{"compound": "CuAu-I ordered InGaAs2", "space_group": "P-4m2", "method": "PBEsol", "remark": "doubtful: the k-mesh, or the interpolation on it, may be too coarse", "longitudinal speed of sound in a polycrystal [km/s]": 4.403, "transverse speed of sound in a polycrystal [km/s]": 2.345, "elastic Debye temperature [K]": 265.4}
{"compound": "B1 sodium iodide", "system": "(001) in-plane biaxial strain of -1.2%", "method": "PBEsol", "static permittivity": 6.9, "measured": "unstrained NaI (Fm-3m): static permittivity = 7.28 (298 K)"}
{"compound": "HfMoN2", "space_group": "P-6m2, no. 187", "method": "PBEsol", "lattice constant a [Å]": 2.929, "lattice constant c [Å]": 5.782, "density [g/cm³]": 11.69, "mean distance to the nearest neighbour [Å]": 2.189}
{"compound": "CdZnF4", "system": "sheet, +3.6% uniaxial strain along a shortest lattice vector", "method": "PW91", "mean electron mass [electron masses]": 0.56}
{"compound": "MgSnN2 (magnesium tin nitride)", "space_group": "R3m, no. 160", "method": "PBEsol", "bulk modulus [GPa]": 122}
{"compound": "Co3MoRh3Ti", "space_group": "P4mm, no. 99", "system": "(001) in-plane biaxial strain of -0.8%", "method": "PBEsol", "volume [Å³ per atom]": 12.3}
{"compound": "ordered InP0.875As0.125", "space_group": "Fmm2, no. 42", "method": "PBE", "computed smallest direct gap [eV]": 0.566}
{"compound": "ordered Cd0.5Zn0.5O", "space_group": "R3m, no. 160", "system": "(0001) in-plane biaxial strain of +2%", "method": "PBEsol0", "computed band gap [eV]": 1.94}
{"compound": "Fe2Ni3Pt3", "space_group": "P4mm, no. 99", "method": "PBE", "remark": "doubtful: it includes the strain energy of another functional's geometry", "energy of formation [eV per atom]": -0.14}
{"compound": "CuFeLi4O4", "space_group": "P2/m, no. 10", "method": "PBE", "mean distance from the Fe site to its 4 nearest neighbours [Å]": 1.915}
{"compound": "MoSeTe", "system": "sheet, +1.2% uniaxial strain in its plane, at right angles to a shortest lattice vector", "method": "PET-OMAD-S (machine-learned potential)", "energy relative to the unstrained cell [meV/atom]": 1.316, "uniaxial stress, positive in tension [N/m]": 1.062}
{"compound": "WAsBr", "system": "sheet, -0.5% biaxial strain in its plane", "method": "PBEsol", "computed band gap [eV]": 0.00}
{"compound": "Zn5SSe2Te2", "space_group": "R3m", "method": "PET-MAD-S 1.6 (machine-learned potential)", "remark": "without LO-TO splitting", "top optical phonon [cm⁻¹]": 308}
{"compound": "Sb2Se2Te", "space_group": "R3m, no. 160", "method": "rev-vdW-DF2", "computed band gap [eV]": 0.32}
{"compound": "Ga6N5P", "space_group": "P31m, no. 157", "system": "(0001) in-plane biaxial strain of +1%", "method": "HSE06@PBE", "computed band gap [eV]": 2.38}
{"compound": "BaNi2PbSi", "space_group": "I4mm, no. 107", "method": "PBE", "volume [Å³ per atom]": 22.6}